DFT results

Si₃GeSn₂ in I-4m2, +3% biaxial strain in the (001) plane, other dimensions held by DFT-r2SCAN -> average nearest-neighbor distance ⟨dNN⟩ 2.571 angstrom, distance from tin to the closest atom in its first coordination shell 2.625 angstrom, longest Sn bond length in the first coordination shell 2.627 angstrom
PtCu3 in Pm-3m, +2.4% biaxial strain in the (001) plane, other dimensions held by DFT-r2SCAN -> average nearest-neighbor distance ⟨dNN⟩ 2.636 angstrom, distance from platinum to the closest atom in its first coordination shell 2.636 angstrom, longest Pt bond length in the first coordination shell 2.667 angstrom
Ti₃TaAl₂C₂ in P3m1, on the lattice of Ti3TaIn2C2 by DFT-r2SCAN -> average nearest-neighbor distance ⟨dNN⟩ 2.359 angstrom, mean distance between the aluminum site and the 12 closest atoms 3.057 angstrom
Rb3CuI2 in Immm, on the lattice of Rb3AuI2 by DFT-HSE06 -> average nearest-neighbor distance ⟨dNN⟩ 3.663 angstrom, mean distance between the copper site and the 6 closest atoms 3.656 angstrom
Fr₂ZnF₅ in P4/mmm, +2% uniaxial strain along [110], other dimensions held by DFT-r2SCAN -> average nearest-neighbor distance ⟨dNN⟩ 2.238 angstrom, distance from francium to the closest atom in its first coordination shell 3.167 angstrom, longest Fr bond length in the first coordination shell 3.325 angstrom
lanthanum fluoride selenide in R-3m, on the lattice of LaSF by DFT-r2SCAN -> average nearest-neighbor distance ⟨dNN⟩ 2.689 angstrom, mean distance between the selenium site and the 4 closest atoms 2.900 angstrom
L12 Fe₃Ga, +3% shear strain between [001] and [110] by DFT-r2SCAN -> average nearest-neighbor distance ⟨dNN⟩ 2.547 angstrom, distance from gallium to the closest atom in its first coordination shell 2.547 angstrom, longest Ga bond length in the first coordination shell 2.602 angstrom
AuAlSe₂ in I-42d, on the lattice of AgAlSe2 by DFT-r2SCAN -> average nearest-neighbor distance ⟨dNN⟩ 2.472 angstrom, mean distance between the gold site and the 4 closest atoms 2.642 angstrom
Fe₄Ir in I4/m, +3% uniaxial strain along [110], other dimensions held by DFT-r2SCAN -> average nearest-neighbor distance ⟨dNN⟩ 2.524 angstrom, distance from iron to the closest atom in its first coordination shell 2.513 angstrom, longest Fe bond length in the first coordination shell 3.057 angstrom
MgBi4O8 in P-1, +2% biaxial strain in the (001) plane, other dimensions held by DFT-HSE06 -> average nearest-neighbor distance ⟨dNN⟩ 2.149 angstrom, distance from oxygen to the closest atom in its first coordination shell 2.085 angstrom, longest O bond length in the first coordination shell 2.412 angstrom
germanium disulfide in I-42d, +2.4% uniaxial strain along [110], other dimensions held by DFT-r2SCAN -> average nearest-neighbor distance ⟨dNN⟩ 2.230 angstrom, distance from germanium to the closest atom in its first coordination shell 2.230 angstrom, longest Ge bond length in the first coordination shell 2.231 angstrom
Sr3SbBr3 in Pm-3m, on the lattice of Sr3AsBr3 by DFT-r2SCAN -> average nearest-neighbor distance ⟨dNN⟩ 3.128 angstrom, mean distance between the antimony site and the 6 closest atoms 3.128 angstrom
Sr₂CdAsSb in Cmc2₁, +1.5% biaxial strain in the (010) plane, other dimensions held by DFT-HSE06 -> average nearest-neighbor distance ⟨dNN⟩ 2.957 angstrom, distance from cadmium to the closest atom in its first coordination shell 2.765 angstrom, longest Cd bond length in the first coordination shell 3.017 angstrom
AlB2-type ZrB2 in P6/mmm, +4.5% shear strain between [11-20] and [1-100] by DFT-r2SCAN -> average nearest-neighbor distance ⟨dNN⟩ 2.033 angstrom, distance from boron to the closest atom in its first coordination shell 1.786 angstrom, longest B bond length in the first coordination shell 1.875 angstrom
Ca₃AlGa₂Si₂NbO₁₄ in C2, +1% uniaxial strain along [100], other dimensions held by DFT-r2SCAN -> average nearest-neighbor distance ⟨dNN⟩ 1.809 angstrom, distance from gallium to the closest atom in its first coordination shell 1.832 angstrom, longest Ga bond length in the first coordination shell 1.862 angstrom
Cs₂PdSe₂ in Immm, on the lattice of Cs2PdS2 by DFT-r2SCAN -> average nearest-neighbor distance ⟨dNN⟩ 2.886 angstrom, mean distance between the selenium site and the 2 closest atoms 2.471 angstrom
GaInAsSb in P3m1, +1.5% biaxial strain in the (11-20) plane, other dimensions held by DFT-r2SCAN -> average nearest-neighbor distance ⟨dNN⟩ 2.626 angstrom, distance from arsenic to the closest atom in its first coordination shell 2.484 angstrom, longest As bond length in the first coordination shell 2.681 angstrom
Co2RhNi3Cd6 in Immm, on the lattice of Co2RhNi3Zn6 by DFT-r2SCAN -> average nearest-neighbor distance ⟨dNN⟩ 2.462 angstrom, mean distance between the cadmium site and the 14 closest atoms 2.649 angstrom
Al₃PAsSb in Cm, +2.25% shear strain between [010] and [001] by DFT-HSE06 -> average nearest-neighbor distance ⟨dNN⟩ 2.442 angstrom, distance from aluminum to the closest atom in its first coordination shell 2.364 angstrom, longest Al bond length in the first coordination shell 2.637 angstrom
ordered Cd₀.₅Zn₀.₅Se in R3m, +2% biaxial strain in the (0001) plane, other dimensions held by DFT-r2SCAN -> average nearest-neighbor distance ⟨dNN⟩ 2.532 angstrom, distance from selenium to the closest atom in its first coordination shell 2.462 angstrom, longest Se bond length in the first coordination shell 2.673 angstrom
La4N2S3 in C2/c, +3% uniaxial strain along [010], other dimensions held by DFT-r2SCAN -> average nearest-neighbor distance ⟨dNN⟩ 2.560 angstrom, distance from nitrogen to the closest atom in its first coordination shell 2.343 angstrom, longest N bond length in the first coordination shell 2.431 angstrom
ordered Sn₀.₂₅Si₀.₇₅ in Pmma, -3% uniaxial strain along [001], other dimensions held by DFT-r2SCAN -> average nearest-neighbor distance ⟨dNN⟩ 2.406 angstrom, distance from silicon to the closest atom in its first coordination shell 2.365 angstrom, longest Si bond length in the first coordination shell 2.526 angstrom
TaMo₈ in I4/mmm, +1.5% shear strain between [001] and [100] by DFT-r2SCAN -> average nearest-neighbor distance ⟨dNN⟩ 2.705 angstrom, distance from molybdenum to the closest atom in its first coordination shell 2.679 angstrom, longest Mo bond length in the first coordination shell 2.781 angstrom
CaIr2As2 in I4/mmm, on the lattice of SrIr2As2 by DFT-r2SCAN -> average nearest-neighbor distance ⟨dNN⟩ 2.639 angstrom, mean distance between the calcium site and the 16 closest atoms 3.493 angstrom
Ba₄CdTe₅ in I4/mmm, on the lattice of Ba4SrTe5 by DFT-HSE06 -> average nearest-neighbor distance ⟨dNN⟩ 3.326 angstrom, mean distance between the cadmium site and the 6 closest atoms 3.372 angstrom
CaLiYIn in F-43m, on the lattice of CaLiScIn by DFT-r2SCAN -> average nearest-neighbor distance ⟨dNN⟩ 3.180 angstrom, mean distance between the yttrium site and the 8 closest atoms 3.180 angstrom
MnFePt in Imm2, on the lattice of MnFeNi by DFT-PBEsol (remark: doubtful) -> average nearest-neighbor distance ⟨dNN⟩ 2.417 angstrom, mean distance between the platinum site and the 12 closest atoms 2.471 angstrom
Zr₃TiBi₂As₂ in P3m1, on the lattice of Zr3TiBi2P2 by DFT-r2SCAN -> average nearest-neighbor distance ⟨dNN⟩ 2.679 angstrom, mean distance between the arsenic site and the 6 closest atoms 2.610 angstrom
Mg₂Ni₄AsP₃ in Amm2, +1.8% shear strain between [100] and [001] by DFT-r2SCAN -> average nearest-neighbor distance ⟨dNN⟩ 2.357 angstrom, distance from arsenic to the closest atom in its first coordination shell 2.317 angstrom, longest As bond length in the first coordination shell 2.362 angstrom
LiAl3 in Cmmm, on the lattice of ZnAl3 by DFT-r2SCAN -> average nearest-neighbor distance ⟨dNN⟩ 2.794 angstrom, mean distance between the lithium site and the 12 closest atoms 2.807 angstrom
MgCdHg2Se4 in I-42m, +1.6% uniaxial strain along [100], other dimensions held by DFT-HSE06 -> average nearest-neighbor distance ⟨dNN⟩ 2.630 angstrom, distance from magnesium to the closest atom in its first coordination shell 2.599 angstrom, longest Mg bond length in the first coordination shell 2.599 angstrom
LiLa₂AuO₂Se₂ in P-4m2, +2.4% biaxial strain in the (001) plane, other dimensions held by DFT-r2SCAN -> average nearest-neighbor distance ⟨dNN⟩ 2.554 angstrom, distance from lithium to the closest atom in its first coordination shell 2.691 angstrom, longest Li bond length in the first coordination shell 2.986 angstrom